gaseous SiF3(Me-amd)⁻, doublet, anion of: (N,N'-dimethylacetamidinato)trifluorosilane; ωB97X-D3(BJ) (remark: the ion is at best metastable); smallest angle subtended at silicon by its fluorine and nitrogen neighbours 93 °; widest angle at silicon between Si–F and Si–N bonds 165 °; N–Si–N angle 72 °